P42/nmc tetragonal ZrO2, Al on 12.5% of cation sites, compensating O vacancies on 3.12% of O sites (clamped to the polar phase's (111) plane at -2% biaxial strain, in its own lowest orientation, one quasi-random Zr28Al4O62 cell) was studied in DFT-PBEsol (remark: the same calculation in r2SCAN+rVV10 missed its lab check; the tetragonal cell is distorted, and is tetragonal only on average), where its energy relative to the antipolar Pbca film equals -73.7 meV per formula unit.